DFT results

| formula | symmetry | theory | result |
|---|---|---|---|
| Cd3LiKO4 | Cm, #8 | r2SCAN | density 5.49 g/cm³; energy above competing phases 1 meV/atom; cohesive energy 3.28 eV/atom |
| Eu2Ir2HgSn3 | Cm | r2SCAN | density 11.21 g/cm³; energy above competing phases 42 meV/atom; cohesive energy 4.17 eV/atom; states at Fermi level 0.79 per eV per atom |